Simulation summary

CoPdSi2 (cobalt palladium silicide) (P21, no. 4), (100) facet, 9.2 Å film | PBEsol | calculated E_g: 0.00 eV
cubic HfO2 (Fm-3m) | PBE | calculated E_g: 4.00 eV; vs measured: HfO2 (monoclinic, P21/c): band gap = 5.8 eV
H2 Mg2 O3 (P-3m1, no. 164), ultrathin sheet, 1 layer | r2SCAN | calculated E_g: 3.42 eV
fcc scandium(111) surface, 5.4 Å film | PBE | calculated E_g: 0.00 eV; vs measured: bulk Sc (phase not stated): band gap = 0 eV (metallic, no gap)
Cs2LiInCl6 (cesium lithium indium chloride) (Fm-3m, no. 225) | HSE06@PBE | calculated E_g: 4.30 eV
Mg3Zn2O5 (C2/m), (100) surface, 4.3 Å film | PBE+U | calculated E_g: 0.00 eV
R8 elemental tin(11-20) surface (R-3, no. 148), 18.3 Å film, hydrogen-capped | PBEsol | calculated E_g: 0.00 eV; vs measured: bulk Sn (α (gray tin), Fd-3m): band gap = 0.0 eV (zero-gap)
In3 P2 Sb1(100) surface (I-4m2, no. 119), 6.5 Å film | LDA (remark: doubtful: the gap is so narrow that the bands may be crossed or inverted) | calculated E_g: 0.03 eV
α-titanium(0001) surface (P63/mmc, no. 194), 13.9 Å film | PBEsol | calculated E_g: 0.00 eV; vs measured: bulk Ti (P63/mmc): band gap = 0 eV (a metal, no gap)
Na2CdSnTe4 (I-42m), (100) surface, 12.3 Å film | HSE06@PBE | calculated E_g: 1.38 eV
Nb2Mn intermetallic (P-3m1, no. 164), (0001) facet, 8.5 Å film | PBE (remark: doubtful) | calculated E_g: 0.00 eV
Ge3N4 (I-43d) | HSE06@PBE | calculated E_g: 2.96 eV